Formula; Space group; Method; Computed energy gap [eV]
Ba₂Ag₅BiS₆; C2/m, #12; HSE06; 2.05